DFT results

Sc₅Pt₉Si₇ [P6̄, hexagonal], r2SCAN structure
functional: LAK + Boltzmann transport with a constant mean free path
remark: not checked against measurements
Δρ⊥/ρ0 (orbital, averaged over three axes, Bλ = 100 T·nm): 1.2 %
Δρ⊥/ρ0 (orbital, averaged over three axes, Bλ = 1000 T·nm): 52 %
ordinary (orbital) longitudinal magnetoresistance averaged over three axes at a field–mean-free-path product of 100 T nm: 0.63 %
ordinary (orbital) longitudinal magnetoresistance averaged over three axes at a field–mean-free-path product of 1000 T nm: 24 %

Mg₃Pt₂Al [Fd3̄m, cubic], r2SCAN structure
functional: r2SCAN + Boltzmann transport with a constant mean free path
remark: not checked against measurements
Δρ⊥/ρ0 (orbital, averaged over three axes, Bλ = 100 T·nm): 5.0 %
Δρ⊥/ρ0 (orbital, averaged over three axes, Bλ = 1000 T·nm): 82 %
ordinary (orbital) longitudinal magnetoresistance averaged over three axes at a field–mean-free-path product of 100 T nm: 2.0 %
ordinary (orbital) longitudinal magnetoresistance averaged over three axes at a field–mean-free-path product of 1000 T nm: 22 %

NbReSi [P6̄2m, hexagonal], r2SCAN structure
functional: PBEsol + Boltzmann transport with a constant mean free path
remark: not checked against measurements
Δρ⊥/ρ0 (orbital, averaged over three axes, Bλ = 100 T·nm): 1.9 %
Δρ⊥/ρ0 (orbital, averaged over three axes, Bλ = 1000 T·nm): 51 %
ordinary (orbital) longitudinal magnetoresistance averaged over three axes at a field–mean-free-path product of 100 T nm: 0.96 %
ordinary (orbital) longitudinal magnetoresistance averaged over three axes at a field–mean-free-path product of 1000 T nm: 20 %

Ni2TaAl [Fm-3m], r2SCAN structure
functional: HSE06 + Boltzmann transport with a constant mean free path
remark: not checked against measurements; the lattice has imaginary phonons at 295 K in one or more functionals
Δρ⊥/ρ0 (orbital, averaged over three axes, Bλ = 100 T·nm): 0.66 %
Δρ⊥/ρ0 (orbital, averaged over three axes, Bλ = 1000 T·nm): 38 %
ordinary (orbital) longitudinal magnetoresistance averaged over three axes at a field–mean-free-path product of 100 T nm: 0.24 %
ordinary (orbital) longitudinal magnetoresistance averaged over three axes at a field–mean-free-path product of 1000 T nm: 4.3 %